Simulation summary

γ-InSe (R3m) with As on 3.12% of the Se sites (5.3×10²⁰ cm⁻³) (bulk layered crystal, periodic array of neutral dopants, site beside 3 In (in its layer's lower half, along z), at the undoped r2SCAN+rVV10 lattice, site symmetry 3m, no spin-orbit coupling) was studied in r²SCAN on r²SCAN+rVV10 geometries (remark: not checked against measurements; another form is close in energy, and other methods may prefer it), where its dopant scattering potential for holes (rms matrix element times cell volume, between states 0.52 Å⁻¹ apart and 0.36 eV from the band edge) equals 220 eV Å³.
Within LAK on r²SCAN geometries, mercury-doped GaAs (F-43m) with a dopant concentration of 6.9×10²⁰ atoms/cm³ (3.12% of the gallium replaced) (neutral dopants on a regular lattice, r2SCAN cell of the dopant-free crystal, SOC off) (remark: not checked against measurements) is found to have a dopant scattering potential for holes (rms matrix element times cell volume, between states 0.55 Å⁻¹ apart and 0.27 eV from the band edge) of 120 eV Å³.